Th₂NBiO (space group I-4m2); mBEEF; hole mass (harmonic mean over directions): 0.265 m_e
skutterudite IrAs₃, osmium at the iridium position, site fraction 1/8; r2SCAN meta-GGA; substitution energy: 1.4 eV
In2SiSTe2 (space group Fmm2); MACE-MPA-0 (machine-learned potential) (remark: doubtful: it relaxed to a cell whose proportions differ from the given one's by over 8%); volume: 30 Å³/atom
Sc₄AsS₃(1 0 0) (space group I4/mmm), d_slab = 10.4 Å; HSE06 hybrid DFT; calculated band gap: 0.0 eV
Sc₂Te₃ (space group R-3); HSEsol; calculated band gap: 0.9 eV
Ag₂Zn₃Ga₂ (space group C2/m); TM; density of states within about 0.2 eV of the Fermi level: 0.291 states/eV per atom
V₇Co(1 0 0) (space group I4/mmm), d_slab = 6.2 Å; r2SCAN meta-GGA; work function: 4.8 eV
Y₆Zn₃Si₂Ge (space group C2/m); DFT (PBEsol); density of states within about 0.4 eV of the Fermi level: 0.517 states/eV per atom; highest zone-centre vibration of the computed cell: 282.1 cm⁻¹; energy of mixing from Y2ZnSi and Y2ZnGe in the P4/mmm structure: 0.118 meV/atom
CuHfNS(11-20) (space group R-3m), d_slab = 9.0 Å; r2SCAN meta-GGA; calculated band gap: 1.1 eV
Zn₇S₃Se₄ (space group Imm2); Stillinger-Weber (force field); shear modulus (Hill average): 29.76 GPa; Young's modulus (Hill average): 79.01 GPa; highest zone-centre vibration of the computed cell: 455.0 cm⁻¹; Poisson's ratio (Hill average): 0.327; longitudinal speed of sound in a polycrystal: 4.920 km/s; transverse speed of sound in a polycrystal: 2.493 km/s
Sr2MnBiO6 (space group C2/m); DFT (PBEsol); density of states within about 0.4 eV of the Fermi level: 0.210 states/eV per atom; spin polarisation near the Fermi level: 17.39 %; largest spin moment on one atom: 2.753 μB
SrGe₂P₂ (space group R-3m), isolated sheet, 2 monolayers; BEEF-vdW; electron affinity: 4.0 eV
AgIn₃Sb₂Te₂ (space group P-4m2), cadmium at the indium position (next to 2 Sb and 2 Te), site fraction 1/12; HSE06 hybrid DFT; calculated widest gap near the Fermi level: 0.359 eV; calculated gap between filled and empty levels: 0.000 eV
B2 GdAl (space group Pm-3m); rMS-RPBEl; density of states within about 0.2 eV of the Fermi level: 0.364 states/eV per atom; mean Fermi velocity: 4.947 10⁵ m/s; spin polarisation near the Fermi level: -2.58 %; largest spin moment on one atom: 6.909 μB
SrIrSi (space group P4/nmm), (100) surface, 8.2 Å film; HSE06 hybrid DFT; work function: 3.3 eV
SmRu₂Si₂ (space group I4/mmm); r2SCAN meta-GGA; volume: 17 Å³/atom